Task: estimate the SevenNet-0 (machine-learned potential) result for SrInN (P4/nmm).
Answer: volume 21 Å³ per atom